| Crystal | System | Theory | Remark | Result |
|---|---|---|---|---|
| isolated Pd atom on defective free-standing ML 1T-PtSe2 (one V_Se, upper Se sublayer) | - | RPBE on r²SCAN+rVV10 geometries | the same calculation in r2SCAN+rVV10 missed its lab check | maximum binding energy over all sites, relative to the free atom (positive = bound) 3.34 eV; energy at the top of the pass-through barrier, relative to the atom far from the sheet -0.20 eV; relative energy of the deepest site (zero: adatom on pristine sheet) -1.62 eV; ETS for penetration vs. adatom on the pristine sheet 1.52 eV |
| β-Si3N4(0001) with 6.0 OH and 6.0 NH per nm² | reaction O-H* + HfCp2Cl2 → O-Hf(C5H5)2Cl* + HCl (HfCp2Cl2 = dichlorobis(cyclopentadienyl)hafnium), 1.50 nm² cell | ωB97M-V//r²SCAN+rVV10 | r2SCAN+rVV10 missed its lab check on barriers; the saddle may be that of another motion; the slab has a lower form | ETS − EIS, with the adsorbed state as initial state (IS) 0.78 eV; TS energy relative to separated reactants -0.13 eV |
| isolated system of one neutral sodium atom and one neutral selenium atom | lowest state found, referenced to the free atoms | scalar-relativistic Hartree-Fock | not checked against measurements | two-body interaction energy at 0.5 Å separation 766.6 eV; two-body interaction energy at 0.6 Å separation 452.7 eV; two-body interaction energy at 0.7 Å separation 268.0 eV; two-body interaction energy at 0.8 Å separation 158.8 eV; two-body interaction energy at 0.9 Å separation 97.16 eV; two-body interaction energy at 1 Å separation 61.94 eV |
| RuCp2 adsorbed on α-cristobalite SiO2(101) with 4.9 single silanols per nm² | molecular adsorption, coverage 0.61 nm⁻² | r²SCAN+rVV10 | this method missed its lab check | E_slab+ads − E_slab − E_ads,free -0.81 eV |
| amorphous In-Zn-O with In:Zn = 2:1 | O atom (bonded to 3 In and 1 Zn; 3.33 Å from the defect) at an O vacancy holding two H (charge 0; as two H on metals; the missing O was bonded to 2 In and 2 Zn; nearest metals In at 2.1 Å, Zn at 2.2 Å, Zn at 2.3 Å, In at 2.3 Å and Zn at 3.3 Å) | DFT-r2SCAN | such values missed their lab check; a learned potential made the glass | oxygen-17 quadrupolar coupling C_Q 0.78 MHz; quadrupolar asymmetry parameter ηQ 0.54 |
| an O vacancy near the interface of orthorhombic Hf0.5Zr0.5O2(100) on amorphous SiO2 | 3.3 Å into the amorphous SiO2 from interface 2, at a site bonded to 2 Si | DFT-r2SCAN | one site in one model; shallow levels aren't counted | lowest-energy charge state with the Fermi level at the valence-band maximum of orthorhombic Hf0.5Zr0.5O2 2 e; preferred charge state with EF at the bottom of the conduction band of orthorhombic Hf0.5Zr0.5O2 0.00 e |
| bare Mo(110) | reaction Mo(CO)6 → Mo(CO)5* + CO* at a full inhibitor layer of 1,3-dimethylimidazol-2-ylidene (bound by IMe → C5H7N2* + ½ H2; 2.6 per nm²), less one molecule per cell,, 1.54 nm² cell | r²SCAN+rVV10 | not checked against measurements | reaction energy from the separated reactants to the adsorbed products -5.26 eV |
| reaction Ir(Cp)* → Ir* + (Cp)* on Ir(111) | - | harmonic transition-state theory on optB88-vdW//rev-vdW-DF2 | the same calculation in rev-vdW-DF2 missed its lab check on barriers; DFT didn't follow the whole path | log10(k1/s⁻¹), forward step, T = 200 °C -1.7; log10(k1/s⁻¹), forward step, T = 300 °C 0.4; log10(k1/s⁻¹), forward step, T = 400 °C 1.9; log₁₀(k_−1/s⁻¹), reverse step, per site with θ = 1 for each reacting adsorbate, T = 300 °C 7.6 |
| amorphous InGaZnO4 cooled from the melt at 270 K/ps | O atom (bonded to 2 In and 1 Ga; 2.73 Å from the defect) at an O vacancy holding two H (charge 0; as two H on metals; the missing O was bonded to 2 In and 2 Ga; nearest metals Ga at 1.8 Å, In at 2.1 Å, Ga at 2.4 Å, In at 2.5 Å and In at 3.6 Å) | LAK on r²SCAN geometries | such values missed their lab check; a learned potential made the glass | oxygen-17 quadrupolar coupling C_Q 4.36 MHz |
| bixbyite Sc2O3 | As_Sc defect, substitutional site 8a, coordination number 6 with O ligands, mean bond length at the site 2.12 Å | DD-RSH-CAM | the host's gap may be too wide | (+2/0) CTL above the VBM 3.93 eV; (+2/0) CTL below the CBM 3.34 eV |
| fragmentation of a free BiI molecule into Bi⁺ + I⁻ by inelastic electron scattering | - | B2GP-PLYP-D3(BJ)//ωB97X-D3(BJ) | not checked against measurements; an atom's spin-orbit lowering may be too small | thermochemical threshold at 0 K 6.49 eV |
| CF3C(O)2CHC(O)O adsorbed on the Cu(111) surface | - | rev-vdW-DF2 | - | net Bader charge of the adsorbate -2.11 e; work function shift on adsorption at 1 adsorbate per 1.41 nm² 0.71 eV; harmonic ν_max of the adsorbate 3037 cm-1 |